Computed values

formula & space group & theory & result \\
\hline
CrScAs2 & R-3m, No. 166 & r2SCAN & nearest neighbours (Cr–As) 2.57 Å; nearest neighbours (Sc–As) 2.72 Å \\
strontium hexagallate & P63mc, No. 186 & r2SCAN & nearest neighbours (Ga–O) 1.83 Å; nearest neighbours (Sr–O) 2.77 Å \\
NaBi2IrO6 & P21/c & r2SCAN & nearest neighbours (Ir–O) 1.91 Å; nearest neighbours (Bi–O) 2.26 Å; nearest neighbours (Na–O) 2.34 Å \\
C12H12Cl3N2Sb & P-1 & r2SCAN+rVV10 & nearest neighbours (H–C) 1.08 Å; nearest neighbours (N–C) 1.34 Å; nearest neighbours (C–C) 1.38 Å; nearest neighbours (N–Sb) 2.35 Å; nearest neighbours (Sb–Cl) 2.41 Å; nearest neighbours (H–Cl) 2.53 Å \\
WMnYNaO6 & P21, No. 4 & r2SCAN+U & nearest neighbours (W–O) 1.83 Å; nearest neighbours (Mn–O) 2.11 Å; nearest neighbours (Y–O) 2.25 Å; nearest neighbours (Na–O) 2.30 Å \\
Sn3Pd4Ba2Sb & P-4m2, No. 115 & r2SCAN & nearest neighbours (Pd–Sn) 2.70 Å; nearest neighbours (Pd–Sb) 2.76 Å; nearest neighbours (Ba–Pd) 3.57 Å \\
Rb2SrAs2O7 & C2/c & r2SCAN & nearest neighbours (As–O) 1.66 Å; nearest neighbours (Sr–O) 2.48 Å; nearest neighbours (Rb–O) 2.88 Å \\
In3Pt12Mg & P4/mmm, No. 123 & r2SCAN & nearest neighbours (Mg–Pt) 2.77 Å; nearest neighbours (Pt–Pt) 2.77 Å; nearest neighbours (Pt–In) 2.82 Å \\
Al8Zn3Ca3 & Immm, No. 71 & r2SCAN & nearest neighbours (Zn–Al) 2.59 Å; nearest neighbours (Al–Al) 2.68 Å; nearest neighbours (Ca–Zn) 3.14 Å; nearest neighbours (Ca–Al) 3.16 Å \\
TiFe2Ir & P4/mmm & r2SCAN & nearest neighbours (Fe–Fe) 2.56 Å; nearest neighbours (Ti–Ir) 2.56 Å \\
TcCdBi2O6 & R3, No. 146 & r2SCAN & nearest neighbours (Tc–O) 2.03 Å; nearest neighbours (Cd–O) 2.20 Å; nearest neighbours (Bi–O) 2.31 Å \\
Na5Co2S5 & I4mm & r2SCAN & nearest neighbours (Co–S) 2.25 Å; nearest neighbours (Na–S) 2.66 Å \\
YNi2Ga3 & P6/mmm & r2SCAN & nearest neighbours (Ni–Ga) 2.48 Å; nearest neighbours (Y–Ni) 2.99 Å \\
Ni6Sb2P & P-62m, No. 189 & r2SCAN & nearest neighbours (Ni–P) 2.25 Å; nearest neighbours (Ni–Sb) 2.50 Å \\
MnZrMg14 & Amm2, No. 38 & r2SCAN & nearest neighbours (Mg–Mn) 3.04 Å; nearest neighbours (Mg–Mg) 3.07 Å; nearest neighbours (Mg–Zr) 3.10 Å \\
tricalcium diarsenide & P-3m1, No. 164 & r2SCAN+rVV10 & nearest neighbours (Ca–As) 2.87 Å \\
Fe3CaSi2 & P63/mmc, No. 194 & r2SCAN & nearest neighbours (Fe–Si) 2.33 Å; nearest neighbours (Fe–Fe) 2.47 Å; nearest neighbours (Ca–Si) 3.09 Å \\
InTl2RbBr4 & P2/m, No. 10 & r2SCAN+rVV10 & nearest neighbours (Tl–Br) 3.30 Å; nearest neighbours (In–Br) 3.31 Å; nearest neighbours (Rb–Br) 3.35 Å \\
Np3YNa4Se8 & R-3m, No. 166 & r2SCAN+rVV10 & nearest neighbours (Y–Se) 2.88 Å; nearest neighbours (Np–Se) 2.93 Å; nearest neighbours (Na–Se) 3.01 Å \\
Co5MoMg2B2 & P4/mbm, No. 127 & r2SCAN & nearest neighbours (Co–B) 2.03 Å; nearest neighbours (Mo–Co) 2.50 Å; nearest neighbours (Mg–B) 2.56 Å \\
Ba9Mg4N & I4/m & r2SCAN & nearest neighbours (Ba–N) 2.68 Å; nearest neighbours (Ba–Mg) 3.79 Å \\
HoDyNa2Te4 & P2/m, No. 10 & r2SCAN+rVV10 & nearest neighbours (Ho–Te) 3.06 Å; nearest neighbours (Dy–Te) 3.07 Å; nearest neighbours (Na–Te) 3.20 Å \\
Bi2K & Fd-3m, No. 227 & r2SCAN+rVV10 & nearest neighbours (Bi–Bi) 3.34 Å; nearest neighbours (K–Bi) 3.92 Å \\
Li2CaH4 & I41/amd & r2SCAN & nearest neighbours (Li–H) 2.00 Å; nearest neighbours (Ca–H) 2.23 Å \\